First-principles data

compound & case & method & remark & result \\
\hline
added Ru atom in a-SiBCN (8% H) & charge +1, Fermi level at mid-gap, mean over cells' lowest sites & HSE06 on r2SCAN geometries & not checked against measurements; the glass is a bond-switching model; the guest binds to a flaw of the glass in some cells; the glass settled further in some cells; charge or spin leaves the guest in some cells & solution energy with a gas-phase Ru atom as reference -3.99 eV \\
AlH3(N(CH3)3) adsorbed on Mo(110) precovered with 2.9 (CH3)3CN per nm² & 1.75 nm² cell & rev-vdW-DF2 & this method missed its lab check on clean surfaces; it may split as it lands & E$_{ad}$ (negative = bound) -2.65 eV \\
gaseous AsH(NEt2)2 & name: bis(diethylamino)arsine & binary-encounter-Bethe (BEB) theory on Hartree-Fock orbitals with an ωB97M-V threshold & not checked against measurements & Maxwellian electron-impact ionization rate coefficient at T$_e$ = 2 eV 8.9e-16 m³/s; Maxwellian electron-impact ionization rate coefficient at T$_e$ = 3 eV 6.1e-15 m³/s; Maxwellian electron-impact ionization rate coefficient at T$_e$ = 5 eV 3.8e-14 m³/s; Maxwellian electron-impact ionization rate coefficient at T$_e$ = 10 eV 2e-13 m³/s \\
(V_O + F) near the interface of cation-terminated In$_{0.5}$Ga$_{0.5}$As(001) with overlying Al$_2$O$_3$ & 0.1 Å into the In0.5Ga0.5As from interface 1, the upper cation-terminated (001) face of In0.5Ga0.5As against Al2O3 & HSE06 & one site in one model; includes a wider rearrangement of the stack; not checked against measurements & energy required to remove the F atom to a free neutral atom at fixed defect charge +1 5.18 eV; energy required to remove the F atom to a free neutral atom at fixed defect charge 0 3.61 eV; energy required to remove the F atom to a free neutral atom at fixed defect charge -1 5.63 eV; E$_{bind}$(F) (relative to the isolated atom, ε$_F$ at the VBM of In$_{0.5}$Ga$_{0.5}$As, positive if exothermic) 4.85 eV; binding energy relative to an isolated F atom with the Fermi level at midgap of In$_{0.5}$Ga$_{0.5}$As (positive = bound) 4.59 eV; binding energy relative to an isolated F atom with the Fermi level at the conduction band minimum of In$_{0.5}$Ga$_{0.5}$As (positive = bound) 4.33 eV \\